First-principles data

We ran PBEsol on HSE06 geometries on the Au_Al defect in wurtzite AlN (charge +2, spin 1, about C3v symmetry, nucleus: Al with 4 N at 1.87 to 1.96 Å, 3.11 Å from the atom with the most spin, mean of 3 alike) and found that its ²⁷Al nuclear quadrupole coupling constant (NQCC) is 5.71 MHz and its net unpaired spin inside the atomic Voronoi polyhedron is 0.003 electrons.